DFT results

Task: estimate the r2SCAN+U result for Ca2NiO6Ta (P2_1/m, No. 11).
Answer: atomic volume 11.5 Å³ per atom

Task: estimate the r2SCAN+U result for Li2O13V6 (C2/m, No. 12).
Answer: real part of the relative permittivity at 633 nm 5.5 and ε″(633 nm) 2.0

Q: What does hybrid DFT (HSE06) give for C7H6CuN5 (P2_1, No. 4)?
A: The calculated direct gap Eg^dir is 3.21 eV and the calculated electronic band gap Eg with SOC included is 3.17 eV.

Task: estimate the DFT (r2SCAN) result for hexagonal Mn5Si3 (P6_3/mcm, No. 193).
Answer: resistivity × MFP, worst axis 23.6 ×10⁻¹⁶ Ω m² and transport spin polarisation 56 %

Task: estimate the r2SCAN+U result for Cu3MgMn4O12 (Im-3, No. 204).
Answer: saturation magnetic polarisation Js 0.57 T

Q: What does DFT (r2SCAN) give for Sc2Ru4Ga3 (C2/m)?
A: The average QTAIM atomic volume of Sc is 9.7 Å3, the average QTAIM atomic volume of Ru is 18.9 Å3 and the average QTAIM atomic volume of Ga is 13.7 Å3.

Task: estimate the DFT (r2SCAN) result for Ge6Mn6Y (Immm, No. 71).
Answer: E_f -0.27 eV per atom

Q: What does DFT (r2SCAN) give for CaCuN (Cmcm, No. 63)?
A: The valence-band separation Ev1 − Ev2 is 0.00 eV.

Q: What does DFT (r2SCAN) give for HfZrCoRh (F-43m)?
A: The closest Hf–Co contact distance is 2.80 Å, the closest Hf–Rh contact distance is 2.80 Å and the closest Zr–Co contact distance is 2.80 Å.

Task: estimate the DFT (r2SCAN) result for Fe2Mn13 (P-1, No. 2).
Answer: maximum integrated spin magnetization within an atomic sphere 3.71 μB

Q: What does DFT (r2SCAN) give for Ag3Pd4Te (I4/mmm, No. 139)?
A: The unscreened free-electron (Drude) plasma energy is 4.43 eV, the lowest bare plasma energy over all polarisations is 3.67 eV, the Q_LSP (−ε′/ε″) at 633 nm is 0.29, the solar absorptance of an opaque sample is 40 %, the T_lum (film thickness 10 nm) is 28 % and the energy width ΔE of the hyperbolic window is 0.00 eV.

Task: estimate the r2SCAN+rVV10 result for Ba3Mg2P4 (C2/m, No. 12).
Answer: C11 108 GPa, C12 25.2 GPa, C13 20.0 GPa, C22 92.5 GPa, C23 34.0 GPa and C33 82.8 GPa

Q: What does DFT (r2SCAN) give for CoPdPt (C2/m)?
A: The saturation magnetic polarisation Js is 0.78 T and the spin polarization at EF is -66 %.

Task: estimate the DFT (r2SCAN) result for AsInPt6 (P4/mmm, No. 123).
Answer: σ_abs/V for a small spherical nanoparticle in water at λ = 400–700 nm 8.8 μm²/μm³ and σ_abs/V for a small spherical nanoparticle in water at λ = 700–1350 nm 2.4 μm²/μm³

Q: What does r2SCAN+rVV10 give for C13H12MnN8 (P-1, No. 2)?
A: The ratio of bulk modulus to shear modulus is 2.87, the longitudinal wave velocity is 3.24 km/s, the shear sound velocity is 1.58 km/s, the average acoustic velocity is 1.78 km/s, the Debye temperature is 246 K and the minimum phonon thermal conductivity is 0.77 W m-1 K-1.

Q: What does r2SCAN+rVV10 give for InSb3Zn3 (R-3, No. 148)?
A: The real part of the relative permittivity at 633 nm is 8.2 and the ε″(633 nm) is 17.